DFT results

| compound | symmetry | case | functional | distance from the Br atom to its nearest neighbour, F (charge +4) [Å] | displacement of the Br atom from the lattice site (charge +4) [Å] | distance from the Br atom to its nearest neighbour, F (charge +2) [Å] | displacement of the Br atom from the lattice site (charge +2) [Å] | distance from the Br atom to its nearest neighbour, F (charge +1) [Å] | displacement of the Br atom from the lattice site (charge +1) [Å] |
|---|---|---|---|---|---|---|---|---|---|
| orthorhombic YF3 | Pnma, orthorhombic | Br_{F} center, occupying the 4c position, with site-to-neighbor distances to 3 Y and 8 F averaging 2.63 Å | DFT-HSE06 | 1.81 | 1.26 | 1.93 | 0.64 | 2.64 | 0.22 |